First-principles data

Crystal & Space group & System & Method & Remark & Result \\
\hline
(010) CoPS surface & P2$_1$/c, no. 14 & 10.7 Å film & r2SCAN+rVV10 & - & E$_{surf}$ 1.82 J m⁻² \\
Tl$_2$O$_2$ClBr & Pmm2, no. 25 & - & DD-RSH-CAM & - & calculated widest gap in the density of states around E$_F$ 2.592 eV; calculated gap between the highest occupied and lowest unoccupied levels 2.592 eV \\
tantalum niobium carbide Ta$_2$Nb$_2$C$_3$ & R$\bar{3}$m, no. 166 & (11$\bar{2}$0) surface, 7.8 Å film & r2SCAN meta-GGA & - & work function 3.71 eV \\
Ba4CaF10 & I4/m & neutral F vacancy (7-fold site), 30-atom cell, from the pure elements & SevenNet-l3i5 (machine-learned potential) & - & defect formation energy 5.31 eV \\
Ti$_5$Cu$_2$Al$_3$ intermetallic & P$\bar{1}$, no. 2 & neutral Cu monovacancy (V$_{\mathrm{Cu}}$), 30-atom cell & HSEsol & - & near-Fermi-level density of states (DOS, window half-width ≈ 0.4 eV) 0.666 states/eV per atom \\
HfV6Ge6 & P6/mmm & - & PET-MAD-S 1.6 (machine-learned potential) & - & bulk modulus 152 GPa \\
scandium vanadium oxide Sc$_2$VO$_5$ & I$\bar{4}$, no. 82 & - & PBE0 & doubtful & calculated widest gap in the density of states around E$_F$ 1.976 eV \\
CuY$_4$SeS$_2$ & P2/m, no. 10 & Sc substitutional on Y (Sc$_{\mathrm{Y}}$) (next to 2 Cu, 3 S and 1 Se), 1 in 16 & r2SCAN+SOC & - & near-Fermi-level density of states (DOS, window half-width ≈ 0.4 eV) 0.505 states/eV per atom \\